r²SCAN+rVV10 predicts that the reaction GeH4(g) → GeH3* + H* (dissociative adsorption; GeH3 goes to the Al atom and H to the As atom) at two bonded surface atoms (bare Al and bare As) on clean (110) AlAs (1.36 nm² supercell) has a zero-point correction to the barrier height measured from the adsorbed reactants of -0.08 eV, a ZPE(TS) − ZPE(separated reactants) of -0.05 eV, a ΔZPE_ads (pre-reaction state) of 0.03 eV and a zero-point correction to the energy of reaction, from isolated reactants to the product of 0.00 eV.
r²SCAN+rVV10 predicts that the reaction ZnEt2 → ZnEt* + Et* (dissociative adsorption) on single sheet of h-BN (1.35 nm² supercell) has a zero-point correction to the barrier height measured from the adsorbed reactants of -0.02 eV, a ZPE(TS) − ZPE(separated reactants) of 0.00 eV, a ΔZPE_ads (pre-reaction state) of 0.02 eV and a zero-point correction to the energy of reaction, from isolated reactants to the product of 0.03 eV.
r²SCAN+rVV10 gives the etch step (*Si)GeF3 + HF(g) → *SiH + GeF4(g) (HF breaking the last Ge-Si back bond; once the site has reacted with 2 F2) on (2×1)-reconstructed Si₀.₅Ge₀.₅(100) surface with each dimer atom terminated by one fluorine atom (at the Ge that starts bonded to F at 1.70, F at 1.76, F at 1.76, F at 2.27 and Si at 2.37 Å, whose 2.37 Å bond breaks, 1.22 nm² cell) (remark: one random arrangement of the alloy) a ΔZPE‡ (relative to the adsorbed state) of -0.13 eV, a change in zero-point energy from the separated reactants to the transition state of -0.06 eV and a vibrational zero-point correction to ΔE_ads of the unreacted molecule of 0.07 eV.
r²SCAN+rVV10 gives the etch step (*Si)(*SiH)2Si• + PF5(g) → (*Si)(*SiH)2SiF + PF4(g) (the dangling bond taking F from PF5) on Si(110) with a single hydrogen atom chemisorbed on each first-layer silicon atom (1.25 nm² surface cell) a ΔZPE‡ (relative to the adsorbed state) of -0.03 eV, a change in zero-point energy from the separated reactants to the transition state of -0.03 eV, a vibrational zero-point correction to ΔE_ads of the unreacted molecule of 0 eV and a ΔZPE of reaction (isolated reactants to isolated products) of -0.06 eV.
r²SCAN+rVV10 gives the reaction N-AlCl2* + NH3 + NH3 → N-AlCl(NH2)* + NH3·HCl (co-reactant's ligand exchange; following N-H* + AlCl3 → N-AlCl2* + HCl; the grafted Al is bonded to one N and two NH2 of the surface) on β-Si3N4(0001) with 6.0 NH2 and 6.0 NH per nm² (1.50 nm² cell) (remark: other bonds change too; the saddle covers only part of the step) a ZPVE correction to the energy barrier, referenced to an intermediate of -0.10 eV and a ZPE correction to the apparent activation barrier, measured from the separated reactants of 0.13 eV.
r²SCAN+rVV10 predicts that the reaction O-AlEt2* + H2 → O-AlHEt* + C2H6 (co-reactant's ligand exchange; following O-H* + AlEt3 → O-AlEt2* + C2H6; the grafted Al is bonded to one O and one OH of the surface) on (101)-oriented alpha-cristobalite SiO₂ with a silanol number of 4.9 OH/nm2 (all single silanols) (1.63 nm² supercell) has a zero-point correction to the barrier height measured from the adsorbed reactants of 0.05 eV, a ZPE(TS) − ZPE(separated reactants) of 0.09 eV, a ΔZPE_ads (pre-reaction state) of 0.03 eV and a ΔZPE (separated reactants → separated products) of 0.20 eV.
r²SCAN+rVV10 gives the reaction N2H4(g) → N2H3* + H* (dissociative adsorption; N2H3 goes to the In adatom and H to the N rest atom) at an adatom and the nearest rest atom (bare In and bare N) on clean In-adatom InN(0001̄)-(2×2) surface (1.30 nm² surface cell) a ΔZPE‡ (transition state minus adsorbed state) of -0.15 eV, a ZPE correction to the apparent activation barrier, measured from the separated reactants of -0.07 eV, a zero-point vibrational contribution to ΔE_ads in the pre-reaction state of 0.07 eV and a ΔE_ZPE of the product state, referenced to the separated reactants of 0.02 eV.
r²SCAN+rVV10 predicts that the reaction GaCl3(g) + H* → GaCl2* + HCl(g) (exchange with a surface group; the two bonds swap partners) at a surface Sn atom next to Ge on H-covered Ge(001)-2×1 (2.56 nm² surface cell) has a ΔZPE‡ (transition state minus adsorbed state) of -0.09 eV, a ZPE correction to the apparent activation barrier, measured from the separated reactants of -0.06 eV, a zero-point vibrational contribution to ΔE_ads in the pre-reaction state of 0.03 eV and a ΔZPE of reaction (separated reactants → separated products) of -0.01 eV.
r²SCAN+rVV10 predicts that the etch step *Ga + *OH + HF(g) + HF(g) → *Ga-F + HF(g) + H2O(g) (HF turning OH into H2O, with a second HF as the proton's relay) on GaN(0001), with OH on three in four of the top Ga atoms and H2O on the rest (1.05 nm² cell) (remark: the polar slab has an unscreened field; the saddle covers only a later part of the step; the saddle may be that of another motion; the surface is metastable, as it has a lower form) has a zero-point correction to the activation barrier (from an intermediate) of 0.01 eV and a zero-point vibrational energy correction to the TS energy, with separated reactants as the zero of energy of 0.18 eV.
r²SCAN+rVV10 predicts that the reaction O-H* + (O)2GaMe* → (O)3Ga* + CH4 (later ligand exchange; following O-H* + GaMe3 → O-GaMe2* + CH4 and then O-H* + O-GaMe2* → (O)2GaMe* + CH4; the grafted Ga is bonded to three O of the surface) on hydroxylated monoclinic HfO₂(001) surface bearing 7.6 bridging OH per nm² (1.06 nm² supercell) has a ZPE correction to Ea of -0.14 eV.
r²SCAN+rVV10 gives the reaction O-H* + O-Ti(NEtMe)3* → (O)2Ti(NEtMe)2* + HNEtMe (later ligand exchange; following O-H* + Ti(NEtMe)4 → O-Ti(NEtMe)3* + HNEtMe; the grafted Ti is bonded to one O of the surface) on hydroxylated anatase TiO2(001), with 4.7 terminal OH per nm² (1.28 nm² cell) (remark: the starting surface has a lower form) a ZPVE correction to the energy barrier, referenced to an intermediate of -0.01 eV.
r²SCAN+rVV10 predicts that the ligand transfer F* + SiCl4 → Cl* + SiFCl3, which hands Cl to a top Al atom (originally bonded to 5 F; already with 1 Cl in place of as many F) on α-AlF₃(011̄2), five-coordinated site (1.92 nm² surface cell) (remark: other bonds change too) has a zero-point energy correction to the activation barrier, relative to the adsorbed state of -0.01 eV and a zero-point vibrational energy correction to the TS energy, with separated reactants as the zero of energy of 0.02 eV.
r²SCAN+rVV10 gives the reaction AsH3(g) → AsH2* + H* (dissociative adsorption; AsH2 goes to the In atom and H to the As atom) at two bonded surface atoms (bare In and bare As) on clean InAs(110) (1.57 nm² cell) a ΔZPE‡ (transition state minus adsorbed state) of -0.10 eV, a ZPE correction to the apparent activation barrier, measured from the separated reactants of -0.05 eV, a zero-point vibrational contribution to ΔE_ads in the pre-reaction state of 0.05 eV and a ΔE_ZPE of the product state, referenced to the separated reactants of 0.02 eV.
r²SCAN+rVV10 gives the reaction H2O → OH* + H* (dissociative adsorption) on adsorbate-free Ge(100) reconstructed p(2×2) with buckled dimers (1.28 nm² surface cell) a ΔZPE‡ (transition state minus adsorbed state) of -0.16 eV, a ZPE correction to the apparent activation barrier, measured from the separated reactants of -0.07 eV, a zero-point vibrational contribution to ΔE_ads in the pre-reaction state of 0.09 eV and a ΔE_ZPE of the product state, referenced to the separated reactants of -0.02 eV.
r²SCAN+rVV10 predicts that the ligand transfer F* + In(CH3)3 → CH3* + InF(CH3)2, which hands CH3 to a top Zr atom (originally bonded to 5 F and 3 O) on fluorinated monoclinic ZrO2(-111), with 18.0 F per nm² (1.33 nm² cell) (remark: the starting site has a lower form; the surface is metastable, as it has a lower form) has a zero-point energy correction to the activation barrier, relative to the adsorbed state of 0.04 eV, a zero-point vibrational energy correction to the TS energy, with separated reactants as the zero of energy of 0.07 eV, a change in zero-point energy on adsorption, before reaction of 0.03 eV and a ΔZPE of reaction (separated reactants → separated products) of 0.01 eV.
r²SCAN+rVV10 gives the reaction O-H* + GeH4 → O-GeH3* + H2 (first ligand exchange) on (0001) surface of α-Al₂O₃, hydroxylated with 15.3 bridging OH per nm² (1.37 nm² supercell) a zero-point correction to the barrier height measured from the adsorbed reactants of -0.06 eV, a ZPE(TS) − ZPE(separated reactants) of -0.03 eV, a ΔZPE_ads (pre-reaction state) of 0.03 eV and a ΔZPE (separated reactants → separated products) of -0.16 eV.
r²SCAN+rVV10 predicts that the reaction H(g) + NH2* → NH* + H2(g) (abstraction by a radical) at a surface Si atom on otherwise hydrogen-covered 4H-SiC(0001) (H on an adjacent Si, 0.98 nm² surface cell) has a ΔZPE‡ (transition state minus adsorbed state) of -0.04 eV, a ZPE correction to the apparent activation barrier, measured from the separated reactants of -0.02 eV and a zero-point vibrational contribution to ΔE_ads in the pre-reaction state of 0.02 eV.
r²SCAN+rVV10 predicts that the etch step (*N)(*O)2Si(NH2) + HCl(g) → (*N)(*O)2SiCl + NH3(g) (HCl replacing NH2) on amorphous Si₂N₂O with NH₂, OH and NH surface densities of 1.7, 3.4 and 3.4 nm⁻², respectively (cleavage of the 1.71 Å bond of the Si initially coordinated by O at 1.63 and 1.64 Å and N at 1.71 and 1.72 Å, cell area 1.18 nm²) (remark: a proton is already shared or passed in the adsorbed state; one patch of a glass that a learned potential made; one site of one small amorphous model; the saddle covers only a later part of the step; the surface is metastable, as it has a lower form) has a ΔZPE‡ (relative to the adsorbed state) of 0.02 eV.
r²SCAN+rVV10 predicts that the etch step *OH + *OH → *O + H2O(g) (H2O forming from OH and a neighbouring OH; once the site has reacted with 2 HF) on clean bixbyite-type In₂O₃(111) (1.78 nm² surface cell) (remark: the initial surface may have a lower form) has a ZPVE correction to the barrier height of -0.08 eV and a ZPVE correction to the reaction energy with the products desorbed and separated of -0.09 eV.
r²SCAN+rVV10 predicts that the ligand transfer F* + SnCl4 → Cl* + SnFCl3, which hands Cl to a top In atom (originally bonded to 6 F) on InF₃ (011̄2) (1.17 nm² surface cell) (remark: the saddle may be that of another motion) has a zero-point energy correction to the activation barrier, relative to the adsorbed state of -0.04 eV and a zero-point vibrational energy correction to the TS energy, with separated reactants as the zero of energy of 0.01 eV.
r²SCAN+rVV10 gives the ligand transfer O* + NbCl5 → O-NbCl4* + Cl*, which hands Cl to a top Y atom (originally bonded to 5 O) on bare bixbyite Y2O3(111) (1.94 nm² cell) a zero-point energy correction to the activation barrier, relative to the adsorbed state of 0.00 eV, a zero-point vibrational energy correction to the TS energy, with separated reactants as the zero of energy of 0.01 eV and a change in zero-point energy on adsorption, before reaction of 0.01 eV.
r²SCAN+rVV10 gives the reaction RuCp2 → C10H9Ru* + H* (dissociative adsorption) on uncovered Ir(111) surface (1.02 nm² surface cell) (remark: the saddle may be that of another motion) a ΔZPE‡ (transition state minus adsorbed state) of -0.04 eV and a ZPE correction to the apparent activation barrier, measured from the separated reactants of -0.05 eV.
r²SCAN+rVV10 predicts that the reaction O-H* + O-Hf(NEtMe)3* → (O)2Hf(NEtMe)2* + HNEtMe (later ligand exchange; following O-H* + Hf(NEtMe)4 → O-Hf(NEtMe)3* + HNEtMe; the grafted Hf is bonded to one O and one OH of the surface) on amorphous Ta₂O₅ surface with an OH density of 4.7 nm⁻² (1.27 nm² surface cell) (remark: one patch of a glass that a learned potential made) has a ZPVE correction to the energy barrier, referenced to an intermediate of 0.02 eV.
r²SCAN+rVV10 predicts that the reaction H* + H* → H2(g) (recombinative desorption) at two bonded surface atoms (Ga-H and As-H) on otherwise bare GaAs(110) with its in-plane lattice constants changed by −1.5% (1.31 nm² surface cell) has a ΔE_ZPE of activation of -0.08 eV and a zero-point correction to ΔE_rxn, to the separated products of -0.12 eV.